* alpha-vanadium pentoxide, shear strain of +1.5% between the [001] and [010] directions: CHGNet 0.3.0+D3(BJ) (machine-learned potential) strain-induced change in total energy 0.242 meV/atom, σ_shear 0.397 GPa
* monoclinic Ba2YInAg2S2Se4 (No. 12), +0.75% [100] uniaxial strain: MACE-MPA-0 (machine-learned potential) strain-induced change in total energy 0.224 meV/atom, axial stress under uniaxial loading (tensile positive) 0.364 GPa
* trigonal Nb2C (diniobium carbide) (No. 164), ε_biax = +2% in the (11-20) plane, all other strains zero: MACE-MPA-0 (machine-learned potential) strain-induced change in total energy 16.33 meV/atom, direction-averaged in-plane stress σ_ip (positive for tension) 8.684 GPa
* GaAl4N2P3 (I-4m2), +1% uniaxial strain along [001]: r2SCAN strain-induced change in total energy 0.448 meV/atom, axial stress under uniaxial loading (tensile positive) 0.955 GPa